| crystal | space group | system | theory | remark | result |
|---|---|---|---|---|---|
| BaScP2O8 | P-3m1, #164 | Sb atom occupying a P lattice site, sublattice concentration 1/6 | r²SCAN+SOC | doubtful: it includes the strain energy of another functional's geometry | substitution energy E_sub 5.75 eV |
| Ca2MgCu3Sn4 | C222 | Li substituting for Ca, 1 in 6 | r2SCAN | - | substitution energy E_sub 1.74 eV |
| Nb4Ru5Zn intermetallic | P4/mmm, #123 | (110) slab, thickness t = 8.9 Å | HSE06 | - | computed bandgap energy 0.00 eV |
| Ag4Cu intermetallic | C2/c, #15 | (001) slab, thickness t = 9.2 Å | r2SCAN | - | near-Fermi-level density of states (DOS, window half-width ≈ 0.2 eV) 0.302 states/eV per atom |